{"formula": "rhombohedral VRe", "sg": "R-3m", "xc": "LDA", "remark": "doubtful: it includes the strain energy of another functional's geometry", "ΔHf [eV atom⁻¹]": 0.07}
{"formula": "rhombohedral RbCl3", "sg": "R-3m", "xc": "PET-OMAD-S (machine-learned potential)", "ΔHf [eV atom⁻¹]": -1.06}
{"formula": "trigonal Hf3Zr2NbN6", "sg": "P3m1", "xc": "PET-OMAD-S (machine-learned potential)", "ΔHf [eV atom⁻¹]": -1.82}
{"formula": "hexagonal NaAlAsH", "sg": "P6_3mc", "xc": "HSE", "ΔHf [eV atom⁻¹]": -0.52}
{"formula": "tetragonal K2NbBr2I4", "sg": "I4/mmm", "xc": "SevenNet-0 (machine-learned potential)", "remark": "doubtful: it relaxed to a cell whose proportions differ from the given one's by over 8%", "ΔHf [eV atom⁻¹]": -1.19}
{"formula": "orthorhombic PbCa3S4", "sg": "Cmmm", "xc": "GGA-PBEsol", "ΔHf [eV atom⁻¹]": -1.79}
{"formula": "BiSb5Te9", "sg": "P3m1", "xc": "BEEF-vdW", "ΔHf [eV atom⁻¹]": -0.14}
{"formula": "Ir4HgAl3", "sg": "P4/mmm", "xc": "LDA", "remark": "doubtful: it includes the strain energy of another functional's geometry", "ΔHf [eV atom⁻¹]": -0.56}
{"formula": "tetragonal CsMn4O5F", "sg": "P-4m2", "xc": "PBE+U", "ΔHf [eV atom⁻¹]": -1.83}
{"formula": "trigonal Sn3Ni2", "sg": "P-3m1", "xc": "RPA@PBEsol", "remark": "doubtful: it includes the strain energy of another functional's geometry", "ΔHf [eV atom⁻¹]": -0.08}
{"formula": "tetragonal FeCo5Zn2", "sg": "I4/mmm", "xc": "BEEF-vdW", "ΔHf [eV atom⁻¹]": 0.00}
{"formula": "PbGeAs2", "sg": "I-42d", "xc": "HSE", "remark": "doubtful: it includes the strain energy of another functional's geometry", "ΔHf [eV atom⁻¹]": 0.08}